Li on the Al site ($\mathrm{Li_{Al}}$) in 2H-AlN (charge 0, spin 1, about Cs symmetry, nucleus: Al with 4 N at 1.87 to 1.91 Å, 1.91 Å from the atom with the most spin) was studied in PBEsol on HSE06 geometries (remark: the isotropic part lacks core polarization), where its isotropic ²⁷Al HFCC equals -8.91 MHz and its ²⁷Al anisotropic hyperfine constant b (A∥ = a + 2b) equals 0.58 MHz.

Within optB88-vdW//rev-vdW-DF2, cyclo[CH(O)CH$_{2}$CH$_{2}$CHCHCH$_{2}$CH$_{2}$CH]* on Ir(100) (remark: the same calculation in rev-vdW-DF2 missed its lab check; some starts fell apart, so it may be short-lived) is found to have an energy of formation from H$_{2}$O(g), CH$_{4}$(g) and H$_{2}$(g) of 6.26 eV.

Within r2SCAN+rVV10, trisilylamine adsorbed on chlorinated rutile TiO2(110), with 2.6 terminal Cl and 2.6 bridging Cl per nm² (coverage 0.87 per nm², reacted: split into Si2NH7 (unbound) and SiH2Cl (with Cl from the surface, on O), 1 Si-N and 1 Si-H bonds opened and 1 N-H bond formed) (remark: not checked against measurements; electrons probably enter the slab's conduction band, so it's sensitive to the cell and method; depends on the slab's thickness; other products may be lower) is found to have a reactive adsorption energy relative to the gas-phase molecule (negative = exothermic) of -2.01 eV.

Cl on the C site ($\mathrm{Cl_{C}}$) in 3C-SiC (charge +2, 1 unpaired electron, no free-carrier scattering) was studied in r2SCAN + T-matrix and Boltzmann transport (remark: this method missed its lab check on dopants that give free carriers; the defect's scattering is probably a little low; leaves out scattering by the defect's spin or reorientation; may not be converged in the phonon mesh), where its phononic thermal conductivity at 300 K with 1 × 10¹⁷ defects per cubic centimeter equals 503 W m⁻¹ K⁻¹, its phonon thermal conductivity at 300 K and a defect density of 1 × 10¹⁸ cm⁻³ equals 489 W m⁻¹ K⁻¹, its lattice thermal conductivity at 300 K for a defect concentration of 1 × 10¹⁹ cm⁻³ equals 406 W m⁻¹ K⁻¹, its phononic thermal conductivity at 300 K with 1 × 10²⁰ defects per cubic centimeter equals 242 W m⁻¹ K⁻¹ and its lattice thermal conductivity at 300 K for a defect concentration of 1 × 10²¹ cm⁻³ equals 114 W m⁻¹ K⁻¹.